Computed values

PdPt$_2$Co$_9$ (P4/mmm) by DFT (PBE) → mean density of states in a window of roughly ±0.4 eV centred on E$_F$ 1.154 states/eV per atom, spin polarization P close to the Fermi level -67.71 %, largest single-site spin moment (m$_{max}$) 1.782 Bohr magnetons
Ga$_3$NPAs (P3m1) by MACE-MPA-0 (machine-learned potential) → lowest Γ-point phonon frequency excluding acoustic modes (imaginary reported as negative) 61.99 cm-1
Ga2AlPAs2 (P3m1) by DFT (PBE) → cell parameter a 4.005 angstrom, unit-cell parameter c 9.800 angstrom, mass density 4.237 g/cm3, average nearest-neighbor distance 2.432 angstrom, shortest center-to-vertex distance in the As coordination polyhedron 2.460 angstrom, longest center-to-vertex distance in the As coordination polyhedron 2.484 angstrom
ordered Cd$_{0.5}$Zn$_{0.5}$O (P3m1), biaxially strained by -0.75% in the (0001) plane by DFT (PBEsol) → cell parameter a 3.357 angstrom, unit-cell parameter c 17.02 angstrom, mass density 6.293 g/cm3, average nearest-neighbor distance 2.030 angstrom, shortest center-to-vertex distance in the Zn coordination polyhedron 1.936 angstrom, longest center-to-vertex distance in the Zn coordination polyhedron 2.026 angstrom
AlIn$_2$PAs$_2$ (Cm), at a pressure of 8 GPa by DFT (PBEsol) → effective mass of electrons 0.08 m₀
CrTiHf$_2$N$_4$ (P2/m), biaxially strained by +1.5% in the (100) plane by DFT (PBE) → longest center-to-vertex distance in the N coordination polyhedron 2.244 angstrom, strain along the (100) plane normal -1.111 %
rock-salt lanthanum arsenide, biaxially strained by -1.2% in the (001) plane by DFT (PBE) → calculated bandgap 0.00 eV
HCrO2 (Pm) by DFT (PBEsol) → calculated bandgap 1.46 eV [experiment: HCrO2 (phase not stated): optical gap 3.0 eV (n-type inner layer of passive film on Cr, pH 8.5 buffer, photocurrent spectroscopy)]
ordered Hf$_{0.5}$Zr$_{0.5}$N (P4/mmm) by r2SCAN meta-GGA (remark: doubtful: it includes the strain energy of another functional's geometry) → ΔE$_f$ -1.98 eV atom⁻¹
AlN, sheet, +0.8% uniaxial strain along a shortest lattice vector by DFT (PBEsol) → calculated bandgap 2.95 eV
TiZrHf$_2$O$_8$ (C222) by r2SCAN meta-GGA (remark: doubtful) → direction-averaged hole mass m$_h$ (harmonic mean) 2.484 m₀
rhombohedral potassium niobate (R3m) by HSE06@PBE → calculated bandgap 4.27 eV
ordered Sn$_{0.5}$Ge$_{0.5}$Se$_2$, ultrathin sheet, in-plane ε$_{xx}$ = ε$_{yy}$ = +2.4% by DFT (PBE) (remark: without LO-TO splitting) → highest Γ-point phonon frequency 262 cm-1
Zr$_2$LaKO$_6$ (I$\bar{4}$2m), (001) biaxial strain, ε$_∥$ = +2.4%, ε$_⊥$ = 0 by r2SCAN meta-GGA → effective mass of electrons 1.48 m₀
ordered Si$_{0.5}$Ge$_{2.5}$N$_4$ (Pm), biaxially strained by -2.4% in the (001) plane by DFT-LDA → calculated minimum direct band gap 2.676 eV
OsIrLi$_2$O$_6$ (R$\bar{3}$), biaxially strained by -3% in the (0001) plane by DFT (PBE) → mean density of states in a window of roughly ±0.2 eV centred on E$_F$ 0.444 states/eV per atom, E$_{strained}$ − E$_{unstrained}$ 13.38 meV atom⁻¹, average in-plane normal stress (+ tensile, − compressive) -6.902 GPa
ordered Ta$_{0.5}$Nb$_{0.5}$N (Imm2) by DFT (PBEsol) (remark: doubtful) → mean density of states in a window of roughly ±0.2 eV centred on E$_F$ 0.067 states/eV per atom
Al$_2$In$_2$Sb$_3$As (R3m) by HSEsol → calculated minimum direct band gap 0.202 eV
MnNiBr4 (P4/nbm) by vdW-DF2 → mean density of states in a window of roughly ±0.4 eV centred on E$_F$ 0.552 states/eV per atom, spin polarization P close to the Fermi level 96.03 %, largest single-site spin moment (m$_{max}$) 4.558 Bohr magnetons
AlGaNAs (Pmm2), +1.5% strain along [100], no Poisson relaxation by DFT-LDA (remark: doubtful) → mean density of states in a window of roughly ±0.2 eV centred on E$_F$ 0.156 states/eV per atom
Ni$_2$PtHfSi$_4$ (Pm) by SevenNet-l3i5 (machine-learned potential) (remark: doubtful: it relaxed to a cell whose proportions differ from the given one's by over 8%) → Voigt–Reuss–Hill shear modulus 36.21 GPa, Hill-averaged Young's modulus 100.8 GPa
LiNa$_5$F$_6$ (C2/m), uniaxial strain ∥ [100]: -0.5% by HSE06@PBE → calculated minimum direct band gap 8.493 eV
NbCrPbSrO$_6$ (F$\bar{4}$3m), biaxially strained by -1.5% in the (001) plane by PET-OMat-S (machine-learned potential) → volume per atom 12.7 Å3/atom
PtVSi (P63/mmc), -1.5% biaxial strain in the (0001) plane by CHGNet 0.3.0 (machine-learned potential) → E$_{strained}$ − E$_{unstrained}$ 1.883 meV atom⁻¹, average in-plane normal stress (+ tensile, − compressive) -1.206 GPa
antimony telluride, ultrathin sheet, ε$_{xx}$ = +1.6%, other strain components zero, x ∥ shortest lattice vector by DFT-LDA → conduction band minimum below the vacuum level 4.51 eV
fluoroperovskite cesium calcium fluoride by DFT-LDA → volume per atom 17.2 Å3/atom
ordered MoSe$_{0.5}$Te$_{1.5}$ (Pm) by DFT-LDA → mean density of states in a window of roughly ±0.4 eV centred on E$_F$ 0.345 states/eV per atom
IrFeP (Amm2) by MACE-MPA-0 (machine-learned potential) (remark: without LO-TO splitting) → highest Γ-point phonon frequency 409 cm-1
ordered Zr$_{0.75}$Ti$_{0.25}$O$_2$ (P$\bar{4}$m2), at a pressure of 7.5 GPa by PET-OMAD-S (machine-learned potential) → volume per atom 10.3 Å3/atom
AlGaScInSe$_6$ (R3) by DFT (PBEsol) → volume per atom 22.7 Å3/atom
Al$_2$Ge$_4$O$_{11}$ (P$\bar{1}$), uniaxial strain ∥ [010]: +0.5% by PET-OMat-S+D3(BJ) (machine-learned potential) → volume per atom 14.0 Å3/atom
Nb$_3$Ta$_3$AsP$_5$ (Cm), uniaxial strain ∥ [001]: -2.4% by PET-MAD-S 1.6 (machine-learned potential) → volume per atom 16.0 Å3/atom